Crystal; System; Method; Remark; Result
Pd-doped Cu Σ5 (310)[001] symmetric tilt grain boundary (fcc); 1 solute atom per 0.81 nm²; PBEsol; only its sign in r2SCAN was checked against measurements; effect of solute on work of separation, per solute atom, Rice-Wang (positive = cohesion-enhancing, negative = embrittling), ground-state solute site on either fracture surface 0.38 eV
Ge at the Σ13 (431)[-111] symmetric tilt grain boundary in bcc Mo; one solute atom per 1.01 nm²; PBEsol; only its sign in r2SCAN was checked against measurements; effect of solute on work of separation, per solute atom, Rice-Wang (positive = cohesion-enhancing, negative = embrittling), ground-state solute site on either fracture surface -1.32 eV
(21-31) twin in hcp Ru doped with P at the boundary; 1 solute atom per 0.93 nm²; r²SCAN; "only its sign was checked against measurements; the host has moments that may be an artifact"; "effect of solute on work of separation, per solute atom, Rice-Wang (positive = cohesion-enhancing, negative = embrittling), ground-state solute site on either fracture surface -1.35 eV; W_sep(segregated) − W_sep(clean), solute at the lowest-energy site on either fracture surface -0.23 J/m^2"